DFT results

polar orthorhombic Hf0.5Zr0.5O2(111) thin film (space group Pca2_1) with nitrogen-terminated VN(111) top and bottom electrodes shorted together, 6 cation layers, ordered alloy, rock-salt VN strained to match the film, abrupt interfaces, single domain, polarization referenced to cubic fluorite / PBEsol with a finer k-mesh on r²SCAN+rVV10 geometries (remark: the same calculation in r2SCAN+rVV10 missed its lab check; the electrode is strained by up to 6.9%; an electrode reconstructed; includes any change in the interface's bonding) / change in the electron barrier on polarization switching (pointing away from the electrode minus toward it) 0.11 eV
a-InGaZnO4 (low density, 5.53 g/cc), O atom (of a hydroxyl; neighbours Ga at 1.89 Å (which has 4 O), In at 2.16 Å (6 O); H at 1.010 Å; 1.01 Å from the defect) at interstitial H (charge -1; as a hydroxyl; nearest metals Ga at 2.3 Å, Zn at 2.6 Å, In at 2.8 Å, In at 2.8 Å and Zn at 2.9 Å) / LAK ΔSCF on r²SCAN geometries (remark: a learned potential made the glass; it may ionize in a larger cell; metals trap two of the electrons, and in HSE06 such forms are almost never as stable as charge +1; includes a lasting rearrangement of the glass; without the cell's charged background, about 0.2 eV higher per unit of positive charge) / core-level O 1s binding-energy shift (relative to its element's mean in the defect-free film) 1.38 eV
amorphous Ta2O5 with 4.7 OH per 100 Å² of surface, reaction [C4H9S]* + Ru(EtCp)2 → EtCp* + [C4H9S]Ru(EtCp) (Ru(EtCp)2 = bis(ethylcyclopentadienyl)ruthenium) at a full inhibitor layer of butanethiol (bound by BuSH + OH* → C4H9S* + H2O; 3.1 per nm²), less one molecule per cell,, at a gas pressure of 10 Pa, in a 1.27 nm² simulation cell / transition-state theory on rev-vdW-DF2//r²SCAN+rVV10 (remark: not checked against measurements; from a constrained structure, not a true saddle; one patch of a glass that a learned potential made; the products lie above the transition state; the slab has a lower form; with estimated vibrations) / log10 of the net rate per site in s⁻¹, ignoring competing reactions (150 °C) -16.5 / log10 of the net rate per site in s⁻¹, ignoring competing reactions (250 °C) -13.7 / log10 of the net rate per site in s⁻¹, ignoring competing reactions (350 °C) -11.9
gaseous SbOCl⁻, doublet, anion of: chlorooxoantimony / ωB97X-D3(BJ) / harmonic wavenumber (mode 1 of 3 in ascending order) 169 cm-1 / harmonic wavenumber (mode 2 of 3 in ascending order) 271 cm-1 / harmonic wavenumber (mode 3 of 3 in ascending order) 820 cm-1
gas-phase dissociation SnH3(iPr)⁻ → SnH2(iPr)⁻ + H / ωB97M-V//ωB97X-D3(BJ) (remark: not checked against measurements; the ion is at best metastable) / dissociation energy at 0 K 0.88 eV
cubic rocksalt (B1) GaN with magnesium and titanium substituting 4.17% and 4.17% of the cations, respectively, fully relaxed, single Ga44Mg2Ti2N48 SQS / r2SCAN (remark: the same calculation in r2SCAN+rVV10 missed its lab check) / energy relative to the wurtzite phase 828.8 meV per formula unit
Rh grown pseudomorphically on Ti(0001) / PBEsol (remark: the same calculation in r2SCAN+rVV10 missed its lab check on wetting; the slab's magnetism may be an artefact) / energy per atom to add monolayer 1 from the unstrained bulk metal (negative if it wets) -0.97 eV / energy per atom to add monolayer 2 from the unstrained bulk metal 0.91 eV / energy per atom to add monolayer 3 from the unstrained bulk metal 0.20 eV / change in surface energy from the first monolayer, against the bulk metal -2.13 J/m² / binding energy per atom of the first monolayer against free atoms (positive if bound) 7.64 eV / energy per atom to bury the first monolayer under the substrate's top layer 0.12 eV
bare ruthenium(0001), HfCl4 adsorbed on a full inhibitor layer of butanethiol (bound by BuSH → C4H9S* + ½ H2; 5.7 per nm²), 1.57 nm² surface unit cell / r²SCAN+rVV10 (remark: not checked against measurements) / molecular adsorption energy (negative if bound) -0.38 eV
polar orthorhombic (Pca21) ZrO2 with Ba on 6.25% of the cation sites and W on 6.25% of the cation sites, stress-free, one quasi-random Zr28Ba2W2O64 cell / PBEsol (remark: not checked against measurements) / lattice constant a 5.312 Å / lattice constant b 5.106 Å / lattice constant c 5.131 Å
CH3NH2 on the Al-terminated (110) surface of Al3Ti / RPBE//rev-vdW-DF2 (remark: the same calculation in rev-vdW-DF2 missed its lab check on binding energies) / harmonic free energy of adsorption at 10 Pa (200 °C) 0.67 eV / harmonic free energy of adsorption at 10 Pa (300 °C) 0.91 eV / harmonic free energy of adsorption at 10 Pa (400 °C) 1.15 eV
MoSi2 (molybdenum disilicide) (space group I4/mmm), freestanding [100]-oriented nanowire, 1.06 nm in diameter,, periodic Mo7Si14 cell of 21 atoms, current parallel to the wire, at 300 K / PBEsol on rescaled r²SCAN geometries (remark: not checked against measurements; functionals differ widely on its moments; its moments gain little, and may vanish with more k-points) / ballistic conductance 5.92 G₀ / ballistic conductance per cross-sectional area 0.526 ×10¹⁵ S/m² / ratio to the bulk's ballistic conductance per area 4.47 / ratio to the bulk's conductivity (at the same constant relaxation time) 2.65
acac ligand loss from Al(CH3CH(CH2)CH3)2(acac)* to give Al(CH3CH(CH2)CH3)2* and acac* on the Al/Rh termination of RhAl(110), acac: acetylacetonate / RPBE//rev-vdW-DF2 (remark: the barrier may be too low, as DFT didn't follow the whole path; DFT didn't follow the whole path) / energy of the transition state relative to the gas-phase reactant 1.46 eV